First-principles data

RPBE ΔSCF on r2SCAN+rVV10 geometries run on pristine Cu(111), surface Cu atom (bonded to 9 Cu, and to Cl of the adsorbate; level with the adsorbate-free surface's top heavy atom; one of 6 alike) beside reacted Cl2 (split into 2 × Cl (on Cu)), adsorption density 1.14 nm⁻² (remark: other products may be lower) finished: core-level Cu 2p3/2 binding energy (from the Fermi level, calibrated to one measured line) = 932.58 eV, core-level Cu 2p3/2 binding-energy shift (relative to the substrate's own line) = -0.23 eV